Computed values

Q: What does rev-vdW-DF2 give for the reaction Al(CH3)Cl* → Al(CH3)* + Cl* on Mo(111)?
A: The Al-Cl separation at the saddle point for the dissociating bond is 3.86 Å, the ν_imag of the transition state (magnitude, slab frozen) is 57 cm^-1, the net adsorbate charge at the transition state from Bader analysis is -0.29 e and the E_ZPE(TS) − E_ZPE(IS) is -0.02 eV.

Q: What does scalar-relativistic MP2 give for an isolated pair of neutral H and Au atoms (lowest electronic state found, head-on collision, by centre-of-mass energy) (remark: not checked against measurements)?
A: The apsis of the collision at 1 eV is 1.081 Å, the apsis of the collision at 3 eV is 1.024 Å, the apsis of the collision at 10 eV is 0.901 Å, the apsis of the collision at 30 eV is 0.740 Å, the apsis of the collision at 100 eV is 0.544 Å and the apsis of the collision at 300 eV is 0.3759 Å.

Task: estimate the r2SCAN-D4/SMD//B3LYP-D4 with no outer waters result for the reaction [SiO(OH)3]⁻ + C3H4O4 ⇌ [Si(C3H2O4)(OH)3]⁻ + H2O in aqueous solution (ligand, in any protonation state: malonate) (remark: not checked against measurements, and ωB97M-V/SMD's mean absolute error on binding constants is 8.1 log units).
Answer: log K_eq at 25 °C 6.5

Task: estimate the ωB97M-V//ωB97X-D3(BJ) result for gaseous SiHF2 (name: difluorosilyl radical) (remark: not checked against measurements).
Answer: VIE 9.51 eV, vertical electron affinity (VEA) 1.15 eV and E(neutral) − E(anion) at the anion's equilibrium geometry 2.32 eV

Task: estimate the LAK on r2SCAN geometries result for an O atom (bonded to 2 In, 1 Ga and 1 Zn; to 3 In and 1 Ga without the defect; 3.70 Å from the defect) at an O vacancy holding one H (charge -1; as H on metal; the missing O was bonded to 3 In and 1 Zn; nearest metals In at 2.0 Å, In at 2.1 Å, Zn at 2.3 Å, In at 2.5 Å and Zn at 3.3 Å) in In-Ga-Zn oxide (amorphous, 2:1:1 metal atomic ratio) (remark: such values missed their lab check; a learned potential made the glass; it may ionize in a larger cell; metals trap two of the electrons, and in HSE06 such forms are almost never as stable as charge +1; includes a lasting rearrangement of the glass).
Answer: ¹⁷O NMR quadrupolar coupling parameter C_Q 2.12 MHz

Task: estimate the PBEsol + Landauer transport result for Ag at the Σ11 (113)[1-10] symmetric tilt grain boundary in fcc Ir (substituting for Ir, 2.72 solute atoms per nm²) (remark: the same calculation in r2SCAN missed its lab check on pure metals' clean boundaries; may not be converged).
Answer: added area-specific resistance vs. the undoped boundary 0.19 fΩ m², resistance-area product 0.468 fΩ m², average probability of electron reflection 49.0 % and G/A (Landauer) 1.046 ×10¹⁵ S/m²

Q: What does HISS give for V_O filled by one H in low-density amorphous InGaZnO4 (mass density 5.24 g/cm³) (remark: a learned potential made the glass; not checked against measurements)?
A: The site-to-site variation (standard deviation) of the reaction energy per H, vacancy (q = 0) filled from H2 gas to give the filled vacancy (q = +1), Fermi level at CBM is 0.49 eV and the site-to-site variation (standard deviation) of the reaction energy per H, vacancy (q = +2) filled from H2 gas to give the filled vacancy (q = +1), Fermi level at CBM is 0.50 eV.

Q: What does HSE06 ΔSCF on r2SCAN geometries give for a Zn_Si-Bi_Si pair in diamond cubic silicon (charge -1, atom: Zn with 3 Si at 2.32 Å and 1 Bi at 2.65 Å, part of the defect) (remark: such values missed their lab check, which had only other elements; one k-point can split like atoms by about 0.3 eV)?
A: The Zn 2p XPS chemical shift vs. Zn on the Si site (q = -2) is 0.67 eV.

Task: estimate the B2GP-PLYP-D3(BJ)//ωB97X-D3(BJ) result for the gas-phase dissociation Mg(NH2)(NEt2) → Mg(NEt2) + NH2 (remark: not checked against measurements).
Answer: BDE at 0 K 3.60 eV

Q: What does rev-vdW-DF2 give for the reaction NiCp2* → Ni(Cp)* + (Cp)* on Ni-terminated δ-Ni2Si(100) (axes b < a < c) precovered with 6.4 CH3 per nm² (A = 1.57 nm²) (remark: a lower path may have been missed; DFT didn't follow the whole path)?
A: The Ni-C separation at the saddle point for the dissociating bond is 2.55 Å, the ν_imag of the transition state (magnitude, slab frozen) is 54 cm^-1, the net adsorbate charge at the transition state from Bader analysis is 0.05 e and the E_ZPE(TS) − E_ZPE(IS) is -0.04 eV.

Task: estimate the r2SCAN+rVV10 result for a free-standing (-111) film of 8 cation layers cut from monoclinic (P21/c) Hf0.5Zr0.5O2 (Hf and Zr in alternate planes, in-plane lattice relaxed, with areas as cut, bare) (remark: not checked against measurements).
Answer: effective coordination number (ECoN) of cation layer 7 from the higher-vacuum-level surface 6.8 and effective coordination number (ECoN) of cation layer 8 from the higher-vacuum-level surface 5.8

Q: What does RPBE//rev-vdW-DF2 give for CH3CH(CH2)CH3 overlayer on NiAl(110) with both Al and Ni exposed (A = 0.94 nm²) (remark: not checked against measurements)?
A: The average formation energy per adsorbed species at 1.1 per square nanometre, relative to CH4 and H2 in the gas phase is 3.83 eV, the average formation energy per adsorbed species at 2.1 per square nanometre, relative to CH4 and H2 in the gas phase is 3.83 eV, the average formation energy per adsorbed species at 3.2 per square nanometre, relative to CH4 and H2 in the gas phase is 3.95 eV, the average formation energy per adsorbed species at 4.3 per square nanometre, relative to CH4 and H2 in the gas phase is 4.04 eV and the average formation energy per adsorbed species at 5.3 per square nanometre, relative to CH4 and H2 in the gas phase is 4.64 eV.

Task: estimate the ωB97M-V//ωB97X-D3(BJ) result for the gas-phase dissociation RuCl3(NH2)⁻ → RuCl3⁻ + NH2 (remark: not checked against measurements; a ground state's spin is unsure).
Answer: reaction energy for dissociation at 0 K 2.02 eV

Q: What does r2SCAN+rVV10 give for Yb-substituted polar orthorhombic ZrO2 with Yb on 18.8% of cation sites and 4.69% of the O sites vacant to compensate it (σ = 0, single SQS configuration, Zr26Yb6O61) (remark: not checked against measurements; the polar phase is strongly distorted)?
A: The unit-cell edge length a is 5.228 Å, the lattice parameter b is 5.125 Å and the lattice parameter c is 5.136 Å.

Task: estimate the PBE0-D4//rev-vdW-DF2 result for the sublimation Al2(dmap)2(Me)4(s) → Al2(dmap)2(Me)4(g) (hypothetical molecular solid isotypic with the indium analogue, ordered approximant of a disordered crystal, P21/c, Z(primitive) = 4) (remark: the same calculation in rev-vdW-DF2 missed its lab check on differences between like compounds).
Answer: vibrationless sublimation energy Δ_subE at 0 K 103.7 kJ/mol, sublimation enthalpy at 298 K from the static energy with a −2RT correction 98.8 kJ/mol and dispersion component (D4) of the static energy of sublimation 112.9 kJ/mol

Task: estimate the DFT-r2SCAN result for a Ga atom (bonded to 4 O; 2.46 Å from the defect) at interstitial H (charge -1; as H on metal; nearest metals Ga at 1.6 Å, Ga at 2.2 Å, Ga at 2.5 Å, Ga at 2.6 Å and Ga at 3.2 Å) in amorphous Ga2O3 (remark: such values missed their lab check; a learned potential made the glass; usually not the lowest form at this charge; includes a lasting rearrangement of the glass).
Answer: gallium-71 quadrupolar coupling C_Q 23.3 MHz and EFG asymmetry parameter η 0.70

Q: What does DFT (LDA) give for Hf0.5Zr0.5O2:Si (6.25 cat%) in the monoclinic P21/c phase (-2% biaxial strain relative to the polar phase's (111) plane, lowest-energy orientation for this phase, one Hf15Zr15Si2O64 SQS cell) (remark: not checked against measurements; the monoclinic phase is strongly distorted)?
A: The pseudocubic short-axis length is 4.971 Å, the b_pc (a_pc ≤ b_pc ≤ c_pc) is 5.098 Å and the longest edge of the pseudocubic cell is 5.297 Å.

Q: What does rev-vdW-DF2 give for the band of the C-C stretch of CH bonded to two C and Ru (mixed with the bend of CH bonded to two C and Ru; the highest in wavenumber of 4 such; 2 modes per cell) at the reacting site after the step aniline → NHPh* + H* (aniline dissociates at a bond to H) on pristine Ru(0001) (simulation cell of 1.0 nm²) (remark: such values missed their lab check in r2SCAN+rVV10; the product may have lower forms)?
A: The intensity-weighted mean harmonic frequency is 1422 cm^-1.

Q: What does ωB97M-V/SMD//B3LYP-D4 with 12 explicit outer waters and a learned potential's vibrations give for the aqueous conversion of [Mn(C2H4NO2)(H2O)4]⁺ (octahedral, sextet, ligand bound by 1 amine N and 1 carboxyl O) to [Mn(C2H4NO2)(H2O)5]⁺ (pentagonal bipyramidal, sextet, ligand bound by 1 amine N and 1 carboxyl O) (balanced by liquid water; ligand, in any protonation state: glycinate) (remark: not checked against measurements; unsure by about 10 kJ/mol)?
A: The standard Gibbs energy difference (products − reactants) at 25 °C is 14.0 kJ/mol.

Q: What does r2SCAN-D4//ωB97X-D3(BJ) give for the gas-phase dissociation Nb(NMe2)2 → Nb(NMe2) + NMe2 (remark: not checked against measurements)?
A: The BDE at 0 K is 3.37 eV.

Task: estimate the ωB97X-D3(BJ) result for the product complex of the gas-phase protolysis RuCp2 + HCl → RuCpCl + CpH (singlet).
Answer: length of the Ru–C bond that is cleaved in the reaction 2.13 Å, Mayer bond order for the ruthenium–carbon bond that undergoes cleavage in the reaction 2.40, length of the H–Cl bond that is cleaved in the reaction 2.45 Å, Mayer bond order for the hydrogen–chlorine bond that undergoes cleavage in the reaction 0.00, r(Ru–Cl) for the bond made in the reaction 2.41 Å and Ru-Cl Mayer bond order (bond formed by the reaction) 0.75

Task: estimate the RPBE result for a Sc_Al center in Al1 Sc1 in Pm-3m (remark: it's magnetic in only some functionals).
Answer: on-site magnetic moment of the Sc point defect, component along the net moment of the supercell 0.00 μ_B

Q: What does transition-state theory on ωB97M-V//r2SCAN+rVV10 give for HfCl4 adsorbed on amorphous Al2O3 film surface with an areal OH density of 7.2/nm² (cell footprint 1.11 nm², gas pressure set to 10 Pa) (remark: not checked against measurements; includes a surface proton's move; one patch of a glass that a learned potential made; the slab has a lower form)?
A: The log10 θ_mol,eq (fractional, non-reactive) at 250 °C is 0.0.

Q: What does transition-state theory on r2SCAN+rVV10 (no better than guessing on published processes) give for the initial uptake of BCl3 with no inhibitor on bare Ge(100) in the p(2×2) buckled-dimer reconstruction relative to OH-terminated amorphous SiO2 (4.1 groups/nm²) (precursor partial pressure 10 Pa) (remark: this method missed its lab check on sticking probabilities; first steps on ideal surfaces, not a film's selectivity; one patch of a glass that a learned potential made; the limits are for a further step that takes 1 s or no time; the slab has a lower form; this approach missed its lab check on selectivity; uptake on bare Ge may be too low)?
A: The lower limit on log10 of the uptake rate on the bare Ge surface normalized to that on SiO2 at 400 °C is -4.8, the lower limit on log10 of the uptake rate on the bare Ge surface normalized to that on SiO2 at 500 °C is -5.8, the lower limit on log10 of the uptake rate on the bare Ge surface normalized to that on SiO2 at 600 °C is -6.5, the upper bound on log10 of the ratio of the uptake rate on bare Ge to that on SiO2 at 400 °C is 0.5, the upper bound on log10 of the ratio of the uptake rate on bare Ge to that on SiO2 at 500 °C is 0.9 and the upper bound on log10 of the ratio of the uptake rate on bare Ge to that on SiO2 at 600 °C is 1.2.